Simulation summary

Crystal; Space group; Theory; Average electron effective mass [mₑ]
Al2 La3 O9 Ti1; C2/m; r2SCAN+U; 0.62